Simulation summary

With ωB97M-V without VV10//ωB97X-D3(BJ), we obtain for gaseous GaMe2(nBu) (name: butyldimethylgallium) an electric dipole moment of 0.63 D. With optB88-vdW//rev-vdW-DF2, we obtain for RuO(CH$_{2}$CHCHCH$_{2}$)* → RuO* + CH$_{2}$CHCHCH$_{2}$* on Ru(10$\bar{1}$5) (remark: the same calculation in rev-vdW-DF2 missed its lab check; a bond is so stretched that an adsorbate may be little more than its pieces; the path may not begin at the reactant's pose; no saddle, as the path falls straight to the products) a ΔE$_{max}$ of the proposed path vs. adsorbed reactant of 0.21 eV. With LAK on r²SCAN geometries, we obtain for an O atom (bonded to 2 In and 1 Ga; 2.58 Å from the defect) at an O vacancy holding one H (charge +1; as H on metal; the missing O was bonded to 3 In and 1 Zn; nearest metals Zn at 1.9 Å, In at 2.0 Å, In at 2.4 Å, In at 2.4 Å and Ga at 3.5 Å) in InGaZnO$_{4}$ with an amorphous structure (remark: such values missed their lab check; a learned potential made the glass) a NQCC C_Q for ¹⁷O of 5.95 MHz. Calculations on an O vacancy holding one H in amorphous In-Ga oxide (In:Ga = 1:5) (Fermi level at the conduction band minimum, against ½O2 and ½H2) with HSE (remark: a learned potential made the glass; not checked against measurements) yield a standard deviation of the formation energy over sites, charge state +1 of 0.37 eV. Calculations on the reaction Cl* + H* → HCl(g) (recombinative desorption) at the two atoms of one dimer (Ge-Cl and Ge-H) on otherwise H-covered Ge(001)-2×1, strained by −1.5% in its plane (2.48 nm² cell) with transition-state theory on r²SCAN+rVV10 (remark: this method missed its lab check on barriers; the products lie above the transition state) yield a log10 of the rate constant in s⁻¹ at 300 °C of -2.2, a log10 of the rate constant in s⁻¹ at 400 °C of 0.1 and a log10 of the rate constant in s⁻¹ at 500 °C of 1.8. Calculations on the gas-phase reaction Bi(iPr)Cl2 → BiCl2 + iPr with a collision-limit estimate on ωB97M(2)//PBE0-D3(BJ) (remark: not checked against measurements) yield a log10 of the upper-bound first-order rate constant (s⁻¹) in the high-pressure limit at 200 °C of -2.5, a log10 of the upper-bound first-order rate constant (s⁻¹) in the high-pressure limit at 300 °C of 1.4 and a log10 of the upper-bound first-order rate constant (s⁻¹) in the high-pressure limit at 400 °C of 4.0. Calculations on atomic Cl on the stepped Mo(321) surface (1.8 Cl atoms/nm², most stable site) with r²SCAN+rVV10 on rescaled rev-vdW-DF2 geometries (remark: the same calculation in rev-vdW-DF2 missed its lab check on pure metals) yield an adsorption energy (Cl taken from gaseous HCl minus ½ H2, negative if exothermic) of -2.58 eV. With r²SCAN+rVV10, we obtain for a free-standing (-101) film of 5 cation layers cut from monoclinic (P21/c) HfO2 (bare) (remark: not checked against measurements) a mean cation Bader charge Q$_{B}$ in cation layer 1 from the surface, averaged over the upper and lower faces of 2.59 e, a mean cation Bader charge Q$_{B}$ in cation layer 2 from the surface, averaged over the upper and lower faces of 2.65 e and a mean cation Bader charge Q$_{B}$ in cation layer 3 from the surface, averaged over the upper and lower faces of 2.65 e. With ωB97M-V/SMD//B3LYP-D4, we obtain for the third transition state in the aqueous cleavage of the Si-N bond of Si(OH)3-NHSiH3 (a cluster model of silicon nitride) by H2O2 (keeping its O-O bond) (3 further explicit waters, etchant at 1 mol/L, associative path; at this point: Si-N breaks) a Si-N Wiberg bond order (bond to the leaving group) of 0.15, an IAO partial charge of the central Si of 1.90 e and an intrinsic atomic orbital (IAO) charge of the departing nitrogen of -0.99 e. Calculations on the gas-phase reaction SiMe3(NC4H8) + HF → SiMe3F + pyrrolidine (NC4H8: pyrrolidino) with CCSD(T)//PBE0-D3(BJ) (remark: not checked against measurements; the barrier from the reactants' complex may be much higher) yield a single-step enthalpy of the transition state relative to separated reactants at 298 K of 15.8 kJ mol⁻¹. With r²SCAN-D4//ωB97X-D3(BJ), we obtain for the product complex of the gas-phase ligand exchange Ru(C2H5)Cp(CO)2 + AlI3 → RuCpI(CO)2 + Al(C2H5)I2 (singlet) (remark: not checked against measurements) a relative enthalpy ΔH at 298 K (isolated reactants taken as zero) of -80.2 kJ mol⁻¹. Calculations on gaseous Mo(iPrCp)2H2⁺ (doublet, cation of: dihydridobis(isopropylcyclopentadienyl)molybdenum) with ωB97X-D3(BJ) yield a shortest center-to-ligand Mo-C distance of 2.290 Å, a maximum centre-to-ligand Mo–C distance of 2.317 Å, a shortest center-to-ligand Mo-H distance of 1.648 Å, a maximum centre-to-ligand Mo–H distance of 1.660 Å, an angle between two Mo–H bonds of 64 ° and a smallest H-Mo-iPrCp angle of 101 degrees. With LDA, we obtain for Ruddlesden-Popper Sr3Ti2O7 with 1 K for Sr and 1 Ta for Ti in 2 formula units (lowest arrangement found, stress-free, space group C2, the ideal Ruddlesden-Popper cell's axes a ≤ b, single domain at 0 K and fixed strain) (remark: the same calculation in r2SCAN+rVV10 missed its lab check; the cell is polar, so this may be a frozen ferroelectric's response; its symmetry isn't settled) a dielectric constant along b between fields of ±1 MV/cm of 104, an induced dipole moment per unit volume along b in a 1 MV/cm field of 9.11 μC/cm2 and a b-axis energy storage density (ESD) at 1 MV/cm of 4.18 J/cm³. Calculations on SiH2(NHtBu)2 adsorbed on hydroxylated bixbyite Y2O3(111), with 3.1 bridging OH per nm² (coverage 0.52 per nm², intact) with rev-vdW-DF2//r²SCAN+rVV10 (remark: not checked against measurements) yield an energy of adsorption, negative when adsorption is favorable of -1.70 eV. With r²SCAN ΔSCF on HSE06 geometries, we obtain for a Si atom (bonded to 2 Si at 2.33 to 2.34 Å and 1 Ge at 2.35 Å; 0.0 Å from the defect's centre; 0.6 Å into the Si0.75Ge0.25 from the interface) at a Si dangling bond (backed by two Si and one Ge) (charge -1; 0.6 Å into the Si0.75Ge0.25 from the interface) in a stack of SiO$_{2}$ on strained Si$_{0.75}$Ge$_{0.25}$(110) lattice-matched in plane to Si (remark: atoms' shifts narrowly missed their lab check; one small model of the interface; the frozen core made Si's shifts 12% too large in test molecules) a Si 2p CLS vs. the same atom with the defect absent of -1.52 eV. With transition-state theory on PBE0-D3(BJ), we obtain for the gas-phase reaction La(OiPr)3 + NH3 → La(NH2)(OiPr)2 + iPrOH (remark: not checked against measurements; the saddle lies below the separated products; the reactants first form a complex; the barrier from the reactants' complex may be much higher) a log10(k′/s⁻¹), with k′ the pseudo-first-order rate constant at 100 Pa co-reactant and 200 °C of -0.8, a log10(k′/s⁻¹), with k′ the pseudo-first-order rate constant at 100 Pa co-reactant and 300 °C of 1.0 and a log10(k′/s⁻¹), with k′ the pseudo-first-order rate constant at 100 Pa co-reactant and 400 °C of 2.3. Calculations on the gas-phase dissociation Sn(vinyl)3 → Sn(vinyl)2 + C2H3 with r²SCAN-D4//ωB97X-D3(BJ) (remark: not checked against measurements) yield an energy required to break the bond at T = 0 K of 1.79 eV. With RPBE, we obtain for interstitial boron diffusion in bcc tungsten (path: the lowest for long-range travel) a migration barrier E$_{m}$ of 1.59 eV. Calculations on gaseous RhO(OH) (name: hydroxooxorhodium) with PBE0-D3(BJ)//ωB97X-D3(BJ) (remark: not checked against measurements) yield a vertical ionization potential of 9.48 eV, an adiabatic ionization energy of 9.36 eV, a VEA of 1.86 eV, an adiabatic electron affinity E$_{ea}$ of 2.22 eV and an E(neutral) − E(anion) at the anion's equilibrium geometry of 2.61 eV. Calculations on Co(0001): cyclo[CH$_{2}$CH$_{2}$CH$_{2}$CH$_{2}$CH$_{2}$CH$_{2}$]* → cyclo[CH$_{2}$CH$_{2}$CH$_{2}$CH$_{2}$CH$_{2}$CH]* + H* with harmonic transition-state theory on r²SCAN+rVV10//rev-vdW-DF2 (remark: the same calculation in rev-vdW-DF2 missed its lab check on barriers) yield a log10 k$_{f}$(200 °C) in s⁻¹ of 3.9, a log10 k$_{f}$(300 °C) in s⁻¹ of 5.4, a log10 k$_{f}$(400 °C) in s⁻¹ of 6.4, a log10 k$_{b}$ (s⁻¹ per site, unit coverages) at 300 °C of 6.8 and a reactive sticking coefficient at 300 °C (log10) of -3.8. With PBEsol (partly with r²SCAN force constants) + T-matrix and Boltzmann transport, we obtain for interstitial Ni in MgO in Fm-3m (neutral, 1e20 defects/cm³, 300 K, relaxation-time approximation) (remark: the same calculation in r2SCAN missed its lab check; rough, as an atom is too loosely held to be harmonic) a frequency at which the cumulative κ$_{L}$ reaches 50% of its total of 7.0 THz and a MFP at the 50% point of the phonon thermal conductivity accumulation function of 16 nm. Calculations on an O vacancy near the a-HfO$_{2}$/monolayer-WSe$_{2}$ interface (2.0 Å into the amorphous HfO2 from interface 2, at a site bonded to 3 Hf, Fermi level at the VBM of monolayer WSe2, against O2 molecules) with HISS (remark: one site in one model; not checked against measurements) yield an E^f (q = +1) of 4.54 eV. Calculations on interstitial nitrogen (N$_{\mathrm{i}}$) in α-alumina in #167 (charge +3, atom: O with 1 N at 1.43 Å and 2 Al at 1.94 to 1.97 Å, 1.4 Å from the defect) with r²SCAN (remark: metastable, as the same atoms form a lower defect) yield a ground-state partial charge on oxygen from Bader analysis of -1.03 e and a Δq$_{Bader}$(O) relative to the pristine bulk of 0.64 e. With rev-vdW-DF2//r²SCAN+rVV10, we obtain for dicarbonyl(cyclopentadienyl)(ethyl)ruthenium adsorbed on a full inhibitor layer of (dimethylamino)trimethylsilane (bound by SiMe3(NMe2) + H* → SiC3H9* + C2H7N; 2.8 per nm²), less one molecule per cell, on amorphous SiO$_{2}$ surface with an OH density of 4.1 nm⁻² (1.45 nm² cell) (remark: not checked against measurements; one patch of a glass that a learned potential made; the slab has a lower form) an adsorption energy for molecular (undissociated) adsorption, negative if favourable of -0.67 eV. With ωB97M-V/C-PCM//B3LYP-D4 with no outer waters and a literature proton hydration energy, we obtain for the dissociation of aqueous [NbO(C$_{2}$H$_{4}$NO$_{2}$)(OH)$_{2}$(H$_{2}$O)] into H⁺ and [NbO(C$_{2}$H$_{4}$NO$_{2}$)(OH)$_{3}$]⁻ (ligand, in any protonation state: glycinate) (remark: the same calculation in ωB97M-V/SMD missed its lab check) an ionisation constant pKa at 25 °C of 7.9. With r²SCAN+rVV10, we obtain for the reaction MoO2Cl* + H2 → MoHOCl(OH)* on TiN(111), with a full layer of O in the places of the next N, and H on one O in three, carrying the product of O-H* + MoO2Cl2 → O-MoO2Cl* + HCl (0.93 nm² cell) (remark: the reference surface relaxed to a lower form; the surface rearranged as it relaxed) a length of the new H-O bond in the product of 0.96 Å and a length of the new Mo-H bond in the product of 1.69 Å. With HSE, we obtain for a germanium dopant on a carbon site (GeC) in 4H-silicon carbide (on the 2b site with 4 Si neighbours at a mean 1.88 Å) (remark: a charge may not be stable) a highest stable charge state of 2 e. With r²SCAN with HSE06 band edges, we obtain for a rhodium dopant on a silicon site (RhSi) in sinoite (disilicon dinitride oxide) a ZPL position for electron capture by a center of charge 0 of 3.55 eV, a reorganisation energy λ for electron capture by a centre of charge 0 of 0.91 eV, a mean phonon energy ħω for electron capture at q = 0 of 82 meV, a classical barrier for electron capture by multiphonon emission at a center of charge 0 of 1.93 eV and a PL band width W(300 K) for electron capture by the 0 state of 0.67 eV. Calculations on a V_O filled by two H in amorphous In-Ga-Zn-O, In:Ga:Zn = 1:3:2 (mean over sites) with HSE06 + transition-state theory with r²SCAN prefactors (remark: a learned potential made the glass; not checked against measurements) yield a log10 of the hop rate (s⁻¹) for the lowest-barrier H jump between metal atoms, charge state 0, 100 °C of 4.7, a log10 of the hop rate (s⁻¹) for the lowest-barrier H jump between metal atoms, charge state 0, 250 °C of 6.6 and a log10 of the hop rate (s⁻¹) for the lowest-barrier H jump between metal atoms, charge state 0, 400 °C of 8.1. With r²SCAN, we obtain for the oxygen–hafnium complex (ON–HfAl) in 2H-aluminum nitride (in its lowest form at each charge) (remark: not checked against measurements) a minimum principal component of the elastic dipole tensor, charge state -1, Fermi level at the valence band maximum (positive for expansion) of 9.0 eV, a middle principal elastic dipole moment at charge -1, Fermi level at VBM (sign convention: positive expands the crystal) of 21.3 eV and a largest principal elastic dipole component, q = -1, Fermi level referenced to and set at the VBM (positive sign for lattice dilation) of 21.5 eV. With rev-vdW-DF2 on r²SCAN+rVV10 geometries, we obtain for one Sn atom on free-standing graphene with a divacancy whose 4 rim atoms are replaced by N (remark: not checked against measurements; leaving the opening costs more) a penetration barrier through the sheet from the landing site of 3.40 eV. Calculations on randomly distributed Al vacancies in Mo$_{3}$Al in #223 (3.1 per 100 lattice sites, or 12% of the Al sites, atoms at rest, averaged over directions) with r²SCAN + Kubo-Greenwood on PBEsol geometries (remark: not checked against measurements; the extrapolation to zero broadening is over 20% unsure; may be somewhat high, as the method gives the perfect crystal a resistivity too) yield a ρ$_{0}$ of 21.8 micro-ohm cm and a ratio of residual resistivity ρ$_{0}$ to defect content of 7.0 μΩ cm per % of sites.